Calculated properties

We ran HSE06-D3(BJ)//r2SCAN+rVV10 with a ωB97M-V cluster correction on the etch step (*O)GeF3 + HCl(g) → *OH + GeClF3(g) (HCl breaking the last Ge-O back bond; once the site has reacted with 2 HF; Ge in place of the reacting Si atom; the site also has a dative bond to *OH) on α-cristobalite SiO2(101) slab terminated by 4.9 single Si–OH groups per nm² of surface (1.63 nm² supercell) (remark: not checked against measurements; a better way to the gas may need less) and found that its desorption energy of the gaseous product is 0.51 eV.